Calculated properties

formula  space group  case  functional  result
EuGe₇Ir₃  R-3c  151Eu Mössbauer effect  r²SCAN  Eu isomer shift relative to EuF₃ -7.5 mm/s; quadrupole coupling eQV_zz at the Eu site 4.66 mm/s; electric field gradient V_zz at Eu 3.71 ×10²¹ V/m²; η_Q(Eu) 0.00
AgGa₃Mg  P2₁/m  -  r²SCAN  imaginary part of the interband dielectric function at 0.5 eV 140; imaginary part of the interband dielectric function at 0.75 eV 97; imaginary part of the interband dielectric function at 1 eV 65; imaginary part of the interband dielectric function at 1.25 eV 48; imaginary part of the interband dielectric function at 1.5 eV 40; imaginary part of the interband dielectric function at 2 eV 29